1. non-crystalline In-Ga oxide of metal composition In:Ga = 1:5, Ga atom (bonded to 4 O; 3.45 Å from the defect) at interstitial H (charge -1; as a hydroxyl; nearest metals Ga at 2.5 Å, In at 2.5 Å, Ga at 2.5 Å, Ga at 2.8 Å and In at 2.9 Å): LAK on r2SCAN geometries (remark: such values missed their lab check; a learned potential made the glass; metals trap two of the electrons, and in HSE06 such forms are almost never as stable as charge +1) ⁷¹Ga QCC (C_Q) 15.5 MHz
2. InGaZnO4 (amorphous), Ga atom (bonded to 4 O; 3.43 Å from the defect) at an O vacancy (charge +2; the missing O was bonded to 1 In, 1 Ga and 2 Zn; nearest metals Zn at 1.9 Å, Ga at 2.4 Å, Zn at 2.5 Å, In at 2.6 Å and Ga at 3.4 Å): DFT (r2SCAN) (remark: such values missed their lab check; a learned potential made the glass; includes a lasting rearrangement of the glass) ⁷¹Ga QCC (C_Q) -16.5 MHz, electric field gradient asymmetry parameter 0.51
3. amorphous 1:2:1 indium-gallium-zinc oxide, Ga atom (bonded to 4 O; 3.89 Å from the defect) at an O vacancy (charge 0; the missing O was bonded to 2 Ga and 1 Zn; nearest metals Zn at 1.6 Å, Ga at 1.6 Å, Ga at 1.6 Å, Ga at 3.1 Å and Ga at 3.3 Å): LAK on r2SCAN geometries (remark: such values missed their lab check; a learned potential made the glass; the sign means little, as η is near 1) ⁷¹Ga QCC (C_Q) 12.3 MHz
4. Ga2O3 (amorphous), Ga atom (bonded to 4 O; 3.20 Å from the defect) at an O vacancy holding two H (charge 0; as two H on metals; the missing O was bonded to 3 Ga; nearest metals Ga at 1.8 Å, Ga at 1.8 Å, Ga at 2.5 Å, Ga at 3.1 Å and Ga at 3.5 Å): DFT (r2SCAN) (remark: such values missed their lab check; a learned potential made the glass) ⁷¹Ga QCC (C_Q) 24.5 MHz, electric field gradient asymmetry parameter 0.16
5. amorphous 3:1:2 indium-gallium-zinc oxide, Ga atom (bonded to 4 O; 3.64 Å from the defect) at interstitial H (charge -1; as H on metal; nearest metals Zn at 1.8 Å, In at 1.9 Å, In at 2.8 Å, Zn at 3.1 Å and Ga at 3.3 Å): LAK on r2SCAN geometries (remark: such values missed their lab check; a learned potential made the glass; usually not the lowest form at this charge) ⁷¹Ga QCC (C_Q) 25.4 MHz
6. amorphous 1:3:2 indium-gallium-zinc oxide, Ga atom (neighbours O at 1.83, 1.84 and 1.84 Å; H at 1.57 Å; nearest metal Ga at 3.07 Å; 1.57 Å from the defect) at an O vacancy holding two H (charge +2; as one H on metal and a hydroxyl; the missing O was bonded to 2 Ga and 1 Zn; nearest metals Ga at 1.7 Å, Zn at 1.9 Å, Ga at 2.5 Å, Ga at 3.1 Å and In at 3.5 Å): DFT (r2SCAN) (remark: such values missed their lab check; a learned potential made the glass) ⁷¹Ga QCC (C_Q) -12.2 MHz, electric field gradient asymmetry parameter 0.53